HfSiO4 (Cmmm), (010) face, 6.5 Å slab by DFT (PBEsol) → electron affinity 5.22 eV